According to LDA, MgHf3N4 (Pm-3m) (+1.2% shear strain between [001] and [110]) has a calculated band gap of 0.00 eV.

According to PBEsol, orthorhombic MnAlF5 (Immm, #71) has a highest spin moment of any atom of 4.267 μ_B. In the lab, MnAlF5 (phase not stated) shows an ordered moment of 4.05 μB (for Mn, 1.2 K).

According to PBEsol, monoclinic Cu3BiSe4 (C2/m, #12) has a density of states N(E) averaged over approximately EF ± 0.2 eV of 0.404 states/eV per atom.

At the PBEsol level, tetragonal LaZn4 (I4/mmm, #139) (on the lattice of LaAu4) shows a density of states N(E) averaged over approximately EF ± 0.2 eV of 0.343 states/eV per atom, an orientationally averaged unscreened plasma frequency of 4.642 eV, an ab-plane unscreened plasma frequency of 4.573 eV, a Drude plasma energy ħω_p along the c axis of 4.777 eV, a product of resistivity and electron mean free path, averaged over directions of 17.36 10⁻¹⁶ Ω m² and a ρλ perpendicular to the c-axis of 18.04 10⁻¹⁶ Ω m².